Computed values

DFT (r2SCAN) gives CeCr2B6 (Immm) a calculated band gap of 0.00 eV.